Computed values

beta-FeSi₂ / r²SCAN / ρ_calc: 5.08 g/cm3 / energy above the lowest-energy combination of other phases: -100 meV per atom / atomisation energy per atom: 4.95 eV/atom; vs measured: density = 4.74 g/cm³
Ti₁₂SiO₄N₁₂ (I4̄3m) / r²SCAN / average volume per atom: 10.0 Å^3/atom
Fe₂Si₄O₁₁ (P1̄), element: Li / r2SCAN+U / average binding energy of interstitial Li: 2.61 eV / mean lithium intercalation potential: 2.61 V / volumetric strain ΔV/V0 due to filling with Li: -2.3 % / E_hull of the Li-filled phase (that phase excluded from the hull): 61 meV per atom
TiB₃O₆ (C2/m) / r²SCAN / degree of elongation of the equilibrium particle shape: 1.01 / Wulff shape flatness: 1.79 / Wulff-shape surface energy Σγ_hkl A_hkl/ΣA_hkl: 0.71 J/m2 / E_form (5 nm NP): -2.596 eV/atom
PbLa3Sb4Se4S8 (P1) / r2SCAN+rVV10 / elastic modulus: 49 GPa
K₂Si₄O₉ wadeite / r²SCAN / STH binding energy: 0.74 eV / ε_STH − ε_VBM: 2.34 eV
Ac₄Ti₃O₁₂ (R3̄), neutral V_O center, O-rich growth conditions / r²SCAN / energy of formation: 6.23 eV
Ti2AuN (Cmcm), (010) surface / r²SCAN / workfunction: 4.85 eV
GeSi₃O₈ (P3₂21) / r²SCAN / ρ_calc: 3.07 g/cm3 / energy above the lowest-energy combination of other phases: 22 meV per atom / atomisation energy per atom: 6.08 eV/atom
TiRu₃O₈ (010) (Immm) / r²SCAN / E_surf: 1.00 J/m2
AgVTeO₅ (P2₁/c) / r2SCAN+rVV10 / formation energy from the elements: -1.59 eV/atom
TiW₂B₄ (Immm) / r²SCAN / ρ_calc: 11.42 g/cm3 / energy above the lowest-energy combination of other phases: 7 meV per atom / atomisation energy per atom: 7.16 eV/atom / DOS(EF): 0.30 per eV per atom
Rb₃AsSe₄ (010) (Pnma) / r²SCAN / E_surf: 0.20 J/m2
Rb₂AgVSe₄ (001) (Fddd) / r2SCAN+rVV10 / E_surf: 0.21 J/m2
Mg₄HfSn₄GeF₃₀ (P1̄) / derived from HSE06, and from the study of self-trapping (r2SCAN, with the carrier's self-interaction removed), with any spin-orbit correction / calculated energy gap, corrected for any spin-orbit coupling, minus the depth of the self-trapped hole (STH) state measured from the VBM: 1.20 eV
Lu4SbAs3H (Cm), no spin / r2SCAN+rVV10 / ρ_calc: 8.98 g/cm3 / atomisation energy per atom: 4.85 eV/atom / DOS(EF): 0.171 per eV per atom
Ca₂MgAgCd₂As₄ (C2/m) / r²SCAN / elastic shear modulus: 28 GPa / elastic modulus: 72 GPa
MgGaAlO₄ (P4₁22), neutral V_O center / r²SCAN / total magnetic moment change ΔM upon vacancy formation: 0.00 Bohr magnetons
V₂W (Fmmm) / r²SCAN / ρ_calc: 11.16 g/cm3 / energy above the lowest-energy combination of other phases: 21 meV per atom / atomisation energy per atom: 5.81 eV/atom / DOS(EF): 1.04 per eV per atom
NaPrTe₂ (R3̄m) / G₀W₀@r2SCAN (remark: 4f levels left out) / calculated Eg^G₀W₀: 2.37 eV
Ti₂TcAl (001) (Pmma) / PBEsol / E_surf: 1.93 J/m2
Ge₂P₂Se₆ (R3̄), Hᵢ center / the study of a defect (r2SCAN+rVV10, against HSE06's band edges) / defect formation enthalpy at mid-gap EF under the growth conditions most favourable to the defect: 0.87 eV
Ca₂ZrO₂ (P4/nmm) / r²SCAN / total magnetic moment per atom: 0.00 μB/atom
Ca₄TiN₄ (1̄13) (P1̄) / r²SCAN / IP: 2.87 eV
Li2Hf3N4 (Immm), (001) surface / r²SCAN / workfunction: 2.48 eV
Rb₄GeO₃(O₂) (P1̄) / HSE06 / formation energy from the elements: -1.43 eV/atom
Ag₂Te₃O₈ (P1̄) / r²SCAN / incompressibility: 46 GPa
Ba3ScRuSbO4 (P4/nmm) / r2SCAN+rVV10 / average volume per atom: 19.5 Å^3/atom
Rb2MgS3 (P-1), no spin / r2SCAN+rVV10 / ρ_calc: 2.74 g/cm3 / atomisation energy per atom: 3.39 eV/atom
Mg₃Cu₂Be (111) (Fd3̄m) / r²SCAN / E_surf: 1.20 J/m2
NaSr₄SnSe₂S₂ (P4̄2m) / r²SCAN / ρ_calc: 4.04 g/cm3 / energy above the lowest-energy combination of other phases: 53 meV per atom / atomisation energy per atom: 4.19 eV/atom / DOS(EF): 0.03 per eV per atom
Cd2Zn2TeSe3 (C2) / r2SCAN+rVV10 / total magnetic moment per atom: 0.00 μB/atom